[optB88-vdW//rev-vdW-DF2] the reaction Rh(EtCp)(cod)* → Rh(cod)* + (EtCp)* on Rh(211) precovered with 7.9 O per nm², 1.78 nm² cell, cod: 1,5-cyclooctadiene (remark: the same calculation in rev-vdW-DF2 missed its lab check on clean surfaces' barriers): activation energy from the adsorbed reactant = 0.99 eV
[RPBE//rev-vdW-DF2] CF3C(O)2CC(CF3)O(ads) → CC(CF3)O(ads) + CF3C(O)O(ads) on Ir(100): activation energy from the adsorbed reactant = 0.30 eV
[optB88-vdW//rev-vdW-DF2] the reaction Co(acac)3* → Co(CH3C(O)CHC(CH2)O)(acac)2* + H* on Si-terminated CoSi2(111) precovered with 4.0 I per nm², 1.49 nm² cell, acac: acetylacetonate (remark: the same calculation in rev-vdW-DF2 missed its lab check on clean surfaces' barriers): activation energy from the adsorbed reactant = 1.68 eV, transition-state energy relative to the gas-phase reactant = 0.35 eV
[optB88-vdW//rev-vdW-DF2] reaction SiH3N(CH3)2* → N(CH3)2* + SiH3* on Si-terminated tetragonal WSi2(112) precovered with 18.5 W per nm², 1.24 nm² cell (remark: the same calculation in rev-vdW-DF2 missed its lab check on clean surfaces' barriers; a pose with a barely broken bond is lower; an adsorbed state may be short-lived; it may split as it lands; the barrier may be too high, as the path starts above the reactants' lowest state; the layer is metastable; further bonds break past the saddle): activation energy from the adsorbed reactant = 1.08 eV
[rev-vdW-DF2] SiH4(a) → SiH3(a) + H(a) on Si-terminated t-MoSi2(112) predosed to a coverage of 16.9 F atoms/nm², 1.24 nm² cell (remark: this method missed its lab check on clean surfaces' barriers; the surface itself rearranges; the layer has a lower arrangement that the search missed; the layer rearranges into a higher form than its reference, and a lower one may exist; may include a further rebuilding of the surface): activation energy from the adsorbed reactant = 1.69 eV
[RPBE//rev-vdW-DF2] N2O* dissociation to NO* + N* on C6H6/Mo(110) with 1.7 C6H6 species/nm², 1.75 nm² cell (remark: an adsorbed state may be short-lived; it may split as it lands; the barrier may be too high, as the path starts above the reactants' lowest state; the layer rearranges into a higher form than its reference, and a lower one may exist; a lower path, on which other bonds change too, may exist): activation energy from the adsorbed reactant = 0.58 eV
[rev-vdW-DF2] CHCCHCC* dissociation to CCCHCC* and H* on the Al/Co-terminated CoAl(110) surface at a preadsorbed Al coverage of 14.3 nm⁻², 0.91 nm² cell (remark: this method missed its lab check on clean surfaces' barriers; the surface itself rearranges): activation energy from the adsorbed reactant = 1.69 eV, reverse reaction barrier with respect to separately adsorbed products = 1.44 eV, coverage-induced shift of the transition-state energy from its clean-surface value, both relative to the gas phase = 1.98 eV
[RPBE//rev-vdW-DF2] SiBr3N(CH3)2* dissociation to N(CH3)2* + SiBr3* on Mo5Si3(110)-Si (remark: only an estimate, as no saddle converged; further bonds break past the saddle; the reactant is unbound in this method, so this means little): activation energy from the adsorbed reactant = 0.35 eV
[optB88-vdW//rev-vdW-DF2] reaction Ru(C6H6)(tmm)* → Ru(tmm)* + C6H6* on Ru(0001) precovered with 10.1 O per nm², 1.59 nm² cell, tmm: trimethylenemethane (remark: the same calculation in rev-vdW-DF2 missed its lab check on clean surfaces' barriers; the path may rise further; only an estimate, as no saddle converged): activation energy from the adsorbed reactant = 0.59 eV, transition-state energy relative to the gas-phase reactant = -0.62 eV
[optB88-vdW//rev-vdW-DF2] reaction Ti(N(CH3)2)2Cl2* → Ti(CH3NCH2)(N(CH3)2)Cl2* + H* on Si-terminated C54-TiSi2(111) precovered with 5.1 I per nm², 1.36 nm² cell (remark: the same calculation in rev-vdW-DF2 missed its lab check on clean surfaces' barriers): activation energy from the adsorbed reactant = 1.23 eV, transition-state energy relative to the gas-phase reactant = 0.38 eV
[rev-vdW-DF2] SiHCl3* → SiHCl2* + Cl* on Si-terminated NbSi2(10-12) with 13.7 Si/nm² preadsorbed, 1.53 nm² cell (remark: this method missed its lab check on clean surfaces' barriers; the layer has a lower arrangement that the search missed): activation energy from the adsorbed reactant = 0.81 eV, transition-state energy relative to the gas-phase reactant = 0.32 eV
[rev-vdW-DF2] loss of one F atom from adsorbed AlClF to the surface, forming AlCl* and F*, on Al-terminated NiAl(100) (remark: this method missed its lab check): activation energy from the adsorbed reactant = 0.38 eV